When an isolated Ag adatom on single-layer WSe2 is calculated with r2SCAN+rVV10, the d_min(adatom–Se) at the lowest-energy adsorption site is 2.88 Å, the Δz from the clean surface's topmost atom, at the most stable binding site is 2.17 Å, the atoms-in-molecules (AIM) charge at the lowest-energy site is 0.13 e and the adatom local spin magnetic moment, magnitude, by Hirshfeld analysis at the energetically most favourable site is 0.54 Bohr magnetons.